{"formula": "W", "sg": "Im-3m", "case": "Os on W's site at the 1/2⟨111⟩ edge dislocation, Burgers vector 1/2⟨111⟩, line along ⟨112⟩, glide plane (110), one defect per 7.7 Å of line", "xc": "PBEsol", "separation between the most favourable binding site and the centre of the dislocation core [Å]": 0.7}